Simulation summary

formula & case & method & remark & reaction energy (each species adsorbed separately) [eV] \\
\hline
reaction Si3H8* → SiH3SiH2SiH2* + H* on Si-terminated PtSi(011) (axes b < a < c) precovered with 3.8 CH2CHCH2 per nm² & in-plane cell area 1.58 nm² & r²SCAN+rVV10//rev-vdW-DF2 & not checked against measurements & -0.56 \\